compound  space group  case  method  remark  result
magnesia  Fm-3m  N substituting for O neighboring interstitial H, charge 0, atom: N with 1 H at 1.01 Å and 6 Mg at 2.10 to 2.21 Å, part of the defect  HSE06 ΔSCF on r²SCAN geometries  such values missed their lab check  core-level N 1s binding-energy shift (relative to N on O's site at charge -1) 2.85 eV
amorphous SiO2 with 4.1 OH per nm²  -  N atom (in C8H20HfN2; bonded to 2 C and Hf; one of 2 alike) of the adsorbed product of the step O-H* + O-Hf(NEt2)3* → (O)2Hf(NEt2)2* + HNEt2 (earlier: Hf(NEt2)4 binds at O-H and loses NEt2 as HNEt2), coverage 0.69 per nm²  PBEsol ΔSCF on r²SCAN+rVV10 geometries  not checked against measurements; one small patch, and a learned potential made the glass; the surface is metastable, as it has a lower form; the product may have lower forms  core-level N 1s binding-energy shift (relative to N bonded to 2 C and Hf in gaseous Hf(NEt2)4) 0.21 eV
SiO2/Si3N4  -  N atom (bonded to 3 Si at 1.71 to 1.79 Å; 3.1 Å from the defect's centre; 3.9 Å into the amorphous Si3N4 from the interface) at an N vacancy (charge +1; 5.8 Å into the amorphous Si3N4 from the interface) in a stack  HSE06 ΔSCF  atoms' shifts narrowly missed their lab check; one small model of the interface; atoms move off their sites; not converged with the cell's size  core-level N 1s binding-energy shift (relative to the same atom without the defect) -0.07 eV
β-silicon nitride  -  Si-on-N antisite defect neighboring a N vacancy, charge +2, on the N site with 3 Si at 1.73 to 1.74 Å and the N site with 3 Si at 1.73 Å, atom: N with 4 Si at 1.86 to 1.92 Å, 1.9 Å from the defect  r²SCAN ΔSCF  such values missed their lab check  core-level N 1s binding-energy shift (relative to the same site in the perfect crystal) 2.33 eV; core-level N 1s binding-energy shift (relative to the mean over N's sites in the perfect crystal) 2.03 eV; initial-state part of the N 1s shift (relative to the same site in the perfect crystal) 2.91 eV; final-state (screening) part of the N 1s shift (relative to the same site in the perfect crystal) -0.58 eV